compound & space group & system & functional & result \\
\hline
ordered NbS$_{1.5}$Se$_{0.5}$ & - & nanosheet, under an in-plane biaxial strain of +2.4% & GFN1-xTB (tight binding) & density of states within about 0.2 eV of the Fermi level 1.411 states/eV per atom; energy relative to the unstrained cell 9.112 meV/atom; mean in-plane stress, positive in tension 1.767 N/m \\
Eu$_{2}$ZnAl$_{3}$ & R$\bar{3}$m & - & SCAN & magnetic moment 2.37 μB per atom \\